DFT results

r2SCAN on HSE06 geometries predicts that the Cl–O complex (Cl_O–O_i) in m-ZrO2 (charge -2, spin 1/2, on the O site with 3 Zr at a mean 2.09 Å, about C1 symmetry, nucleus: O with 4 Zr at 2.13 to 2.23 Å, 2.16 Å from the atom with the most spin) (remark: in a test radical the isotropic part was over 25% off the all-electron value) has a ¹⁷O Fermi contact term of -1.14 MHz and an axial component of the ¹⁷O hyperfine tensor, (A∥ − A_iso)/2 of -2.73 MHz.
DD-PBE0 on HSE06 geometries predicts that Ti on Hf's site next to interstitial O in HfO2 (Pca21) (charge -1, spin 1/2, about C1 symmetry, nucleus: O with 1 O at 2.02 Å and 3 Hf at 2.06 to 2.35 Å, part of the defect and with the most spin) (remark: this charge is never the stable one; the electron may be partly the host's own) has a ¹⁷O Fermi contact term of -58.5 MHz, an axial component of the ¹⁷O hyperfine tensor, (A∥ − A_iso)/2 of -87.8 MHz, a nuclear quadrupole coupling constant of ¹⁷O of -7.67 MHz and a Voronoi spin population of the atom of 0.533 electrons.